DFT results

DFT (PBEsol) gives a neutral missing Mo atom (site 2 of 3) in WMo₇ (R3̄m, #166) (32-atom cell, Mo-rich growth conditions) an E_f of 3.0 eV.

DFT (LDA) gives the IrNi₃ (110) surface (P4/mmm, #123) (film 9.2 angstroms in thickness) (remark: doubtful: it includes the strain energy of another functional's geometry) an E_surf of 3.3 J/m2.

PET-OMAD-S (machine-learned potential) predicts that K₄PdAs₂ (R3̄m, #166) has an elastic stiffness constant C44 of 4.33 GPa, a VRH Poisson's ratio of 0.334, a polycrystalline longitudinal sound velocity of 2.981 km s⁻¹, a polycrystalline shear wave velocity of 1.488 km s⁻¹ and a Debye temperature from elastic constants of 151.8 K.

DFT (r2SCAN) gives the Sc₆ZnSe₅ (010) surface (C2/m, #12) (film 17.2 angstroms in thickness) a ⟨d_NN⟩ of 2.653 Å, a film thickness measured between the outermost atomic centers of 15.66 Å and a shortest interatomic distance d_min of 2.506 Å.

DFT (r2SCAN) predicts that the Y₂ZrIr₃ (101̄0) surface (P6₃/mmc, #194) (film 9.8 angstroms in thickness) has a DOS within ~0.2 eV of E_F of 0.657 states/eV per atom.

hybrid DFT (HSE06) predicts that a neutral missing Si atom (site 3 of 3) in Y₂Ir₃GaSi₄ (P4̄m2, #115) (relative to the pure elements, supercell of 30 atoms) (remark: doubtful: it includes the strain energy of another functional's geometry) has an E_f of 1.4 eV.

PBEsol+SOC gives substitutional Cu on the Sn site in SnZrCl₆ (R3̄, #148) (substituted fraction x = 1/4) a net spin magnetisation per cell of 0.999 Bohr magnetons, a largest atomic spin magnetic moment of 0.478 Bohr magnetons and a maximum on-site orbital magnetic moment (absolute value) of 0.082 Bohr magnetons.

HSE12s+SOC predicts that the (001) surface of α-Rb2Te (Pnma) (10.9 Å film) has a calculated direct band gap of 2.083 eV.

DFT (r2SCAN) gives a neutral missing C atom (next to 1 Mo and 3 Si) in Ti₂Si₂MoC₅ (R3m, #160) (40 atoms/cell) a DOS within ~0.4 eV of E_F of 0.295 states/eV per atom.

OFR2 gives substitutional Cd on the Mg site (next to 4 Ir and 10 Mg) in Mg₆Ir₂Ag (P3̄m1, #164) (substituted fraction x = 1/24) (remark: doubtful: it includes the strain energy of another functional's geometry) a substitutional energy of 0.2 eV.

HSE06+D3(BJ) predicts that a neutral missing Se atom (site 5 of 5) in Nb₂Se₉ (C2/c, #15) (44 atoms/cell) has a calculated largest energy gap near the Fermi level of 1.419 eV and a calculated HOMO-LUMO gap of 1.419 eV.

r2SCAN+D3(BJ)-ATM predicts that ZrTiS₂Se₂ (Cm, #8) (remark: doubtful: it includes the strain energy of another functional's geometry) has a formation energy per atom of -1.6 eV atom⁻¹.